When Ge2SiSn [R3m] is calculated with DFT (PBEsol), the unit cell dimension a is 4.122 Å and the cell length c is 20.26 Å. When the (110) surface of tetragonal SiS2 [I-42d] (14.0 Å film) is calculated with PBEsol+D3(BJ) (remark: doubtful: it includes the strain energy of another functional's geometry), the surface energy σ is 0.84 J/m2. We ran MS2 on the sodium ruthenium oxide Na2RuO3 [C2/m] (remark: doubtful: it includes the strain energy of another functional's geometry) and found that its formation energy is -1.48 eV atom⁻¹. When a (010)-oriented N2OSiTi surface [Cc] (5.8 Å film) is calculated with DFT (PBEsol), the ionisation energy is 5.26 eV. When HfSnTe4 [Imma] is calculated with optB86b-vdW, the DOS near E_F (about ±0.4 eV) is 0.536 states/eV per atom. When a film, in (001) orientation, of TiSi2 (titanium disilicide) (about 7 Å thick, with V for the outermost Si) is calculated with WC, the magnetization M is 0.22 μ_B/atom. When a film, in (001) orientation, of intermetallic AuSn4 (about 10 Å thick) is calculated with DFT (PBE), the DOS near E_F (about ±0.2 eV) is 0.458 states/eV per atom. We ran PW91 on Sn substituting for P (next to 3 Ga and 1 In) in InGa2P3 [Cm] (under -3.6% of biaxial strain in the (11-20) plane ({110} on the underlying cubic axes), 1 in 12) (remark: doubtful: it includes the strain energy of another functional's geometry) and found that its substitutional energy is 1.99 eV.